Calculated properties

Q: What does r²SCAN give for the point defect Au(Al) in sapphire (Al₂O₃) (M_tot = 1 μ_B at q = +1, M_tot = 2 μ_B at q = 0) (remark: this method missed its lab check)?
A: The (0/+1) donor level above the valence band is 1.84 eV and the (0/+1) donor level below the conduction band is 5.31 eV.

Task: estimate the HSEsol result for an Al(Ga)-Mg(Ga) pair in monoclinic Ga₂O₃ (global-minimum configuration found for each charge state) (remark: not checked against measurements).
Answer: (0/+1) donor level above the valence band 0.43 eV, pressure derivative of the (+1/0) level position above the valence-band maximum -7 meV/GPa and rate of change with pressure of EC − ET for the (+1/0) level 52 meV/GPa

Q: What does HSE give for B on Ge's site next to N on Ge's site in diamond-cubic Ge (Fd-3m) (net spin 0 μB at charge 0 and 1 μB at charge -1) (remark: the pair isn't bound at some charges)?
A: The (−1/0) acceptor level above the valence band is 0.60 eV and the (−1/0) acceptor level below the conduction band is 0.20 eV.

Task: estimate the HISS result for a C(As)-V(Ga) pair in zinc-blende GaAs (F4̄3m) (M_tot = 2 μ_B at q = -2, M_tot = 1 μ_B at q = -3) (remark: the pair isn't bound at some charges; this method missed its lab check).
Answer: (−3/−2) triple acceptor level above the valence band 0.88 eV and (−3/−2) triple acceptor level below the conduction band 0.84 eV

Task: estimate the r²SCAN result for a Mg(Hf)-V(O) pair in ordered Hf₀.₅Zr₀.₅O₂ (Pc) (2Hf+1Zr-coordinated O site (mean 2.11 Å), net spin polarization 1 μB in the +1 charge state and 0 μB in the 0 charge state) (remark: one charge is never the lowest (negative U); the host itself traps this carrier about as well; this method missed its lab check).
Answer: (0/+1) donor level above the valence band 0.04 eV and (0/+1) donor level below the conduction band 4.42 eV

Task: estimate the HSE result for the point defect Cl(S) in ordered ZnSe₀.₂₅S₀.₇₅ (P4̄3m) (ordered phase of the alloy) (remark: a charge may not be stable; the host's gap may be too narrow; this method missed its lab check).
Answer: (−1/+1) transition level above the valence band 2.96 eV and (−1/+1) transition level below the conduction band 0.07 eV

Task: estimate the HISS result for a Cl(C)-V(Si) pair in 4H-SiC (at the h site of Si and the k site of C, spin moment 1 μB in charge state +2 and 2 μB in charge state +1) (remark: the spin is unsure; may be a broken-symmetry spin state; this method missed its lab check).
Answer: (+1/+2) double donor level above the valence band 1.32 eV and (+1/+2) double donor level below the conduction band 2.36 eV

Q: What does HISS give for Ti on Al's site next to interstitial H in wurtzite AlN (P63mc) (net spin 0 μB at charge 0 and 1 μB at charge -1) (remark: this method missed its lab check)?
A: The (−1/0) acceptor level above the valence band is 4.31 eV and the (−1/0) acceptor level below the conduction band is 2.31 eV.